r²SCAN run on Hf2MnAl3 (space group R-3m) finished: magnetic moment = 0.00 μB per atom
r²SCAN run on Mg2AsN3 (space group Cmc2_1) finished: magnetic moment = 0.00 μB per atom
r2SCAN+rVV10 run on Y6BeC5 (space group P63/mcm) finished: magnetic moment = 0.00 μB per atom
r2SCAN+D4 run on BiScHfGeSe6 (space group Pmn2_1) finished: magnetic moment = 0.00 μB per atom
r2SCAN+U run on LiCaMnV2(PO4)3 (space group Cc) finished: magnetic moment = 0.00 μB per atom
r²SCAN run on Tl4Hf3O12 (space group P-1) finished: magnetic moment = 0.00 μB per atom
r²SCAN run on LiYO2 (space group R-3m) finished: magnetic moment = 0.00 μB per atom
HSE run on Zn2Ni3O8 (space group C2/m) finished: magnetic moment = 0.00 μB per atom
r²SCAN run on Cu2Au5 (space group C2/c) finished: magnetic moment = 0.00 μB per atom
r2SCAN+U run on K3Mo4O12 (space group R-3) finished: magnetic moment = 0.00 μB per atom
r2SCAN0 run on PoO2 (space group Fm-3m) finished: magnetic moment = 0.00 μB per atom
r²SCAN run on Mn3MoN4 (space group I-42m) finished: magnetic moment = 0.00 μB per atom
HSE run on Cs2NaY4CuTa8O28 (space group C2) finished: magnetic moment = 0.00 μB per atom
HSE run on BeAl2SiN4 (space group Pc) finished: magnetic moment = 0.00 μB per atom
r2SCAN+rVV10 run on Ta3Ir4Al2Sb3 (space group P-43m) finished: magnetic moment = 0.00 μB per atom
r²SCAN run on Ti7C6N (space group R-3) finished: magnetic moment = 0.00 μB per atom
r²SCAN run on HgBe2Te3 (space group I-4m2) finished: magnetic moment = 0.00 μB per atom
r2SCANh run on Cu2InGaO4 (space group P-3m1) finished: magnetic moment = 0.00 μB per atom
r²SCAN run on K2O2 (space group Cmce) finished: magnetic moment = 0.00 μB per atom
HSE run on GaAl2RhO6 (space group R3) finished: magnetic moment = 0.00 μB per atom
GGA-PBEsol run on Ti3InGaB4 (space group Pmn2_1) finished: magnetic moment = 0.00 μB per atom
HSE run on Cu2Si2O5 (space group Ccc2) finished: magnetic moment = 0.00 μB per atom
r²SCAN run on TaRh2 (space group Pnma) finished: magnetic moment = 0.00 μB per atom
r2SCAN+rVV10 run on RbB5C (space group P4/m) finished: magnetic moment = 0.00 μB per atom
r²SCAN run on Mn3Fe (space group Pmmm) finished: magnetic moment = 1.39 μB per atom
r2SCAN+rVV10 run on Mg4PoSe3 (space group Pmn2_1) finished: magnetic moment = 0.00 μB per atom
PBE0 run on MgV2O6 (space group C2/m) finished: magnetic moment = 0.00 μB per atom
r²SCAN run on Cs3BiO3 (space group P2_13) finished: magnetic moment = 0.00 μB per atom
r²SCAN run on Sr3Ni3GeP2 (space group Cmc21) finished: magnetic moment = 0.00 μB per atom
r²SCAN run on Be3InBP4 (space group P-43m) finished: magnetic moment = 0.00 μB per atom
r2SCAN+rVV10 run on LiAsTeO6 (space group P321) finished: magnetic moment = 0.00 μB per atom
r2SCAN+rVV10 run on LaTaC2 (space group R-3m) finished: magnetic moment = 0.00 μB per atom